First-principles data

## Mg<sub>2</sub>ZnN<sub>2</sub> in #139, (100) plane strained biaxially by -2.4%
PBEsol results
E(ε) − E(0): 16.27 meV per atom
avg. in-plane stress (+ = tension): -9.002 GPa

## Ir2CdGa in P4/mmm
r²SCAN results
density ρ: 15.52 g/cm³
mean NN distance: 2.647 angstrom
cell length a: 3.039 angstrom
lattice parameter c: 6.563 angstrom
Cd-site bond length averaged over the 8 nearest neighbours: 2.831 angstrom

## Cd<sub>4</sub>Zn<sub>3</sub>S<sub>5</sub>Te<sub>2</sub> in #160, (0001) plane strained biaxially by +0.5%
PBEsol results
min. optical phonon freq. at Γ (imag. as negative): 17.43 1/cm

## Ba<sub>4</sub>SrTe<sub>5</sub> in #166, uniaxial strain ε = +3.6% along [0001]
MS-PBEl results
E(ε) − E(0): 5.782 meV per atom
axial stress under uniaxial loading (tensile positive): 1.243 GPa